We ran WC on AgAu7CuSn2 [Cm] (remark: doubtful: it includes the strain energy of another functional's geometry) and found that its mixing energy relative to Au8CuSn2 and Ag8CuSn2 in the C2/m structure is -8.029 meV/atom.

We ran GGA-PBEsol on Ag7AuCuSn2 [Cm] (remark: doubtful: the cell and its end members may not have kept one structure) and found that its mixing energy relative to Au8CuSn2 and Ag8CuSn2 in the C2/m structure is -8.724 meV/atom.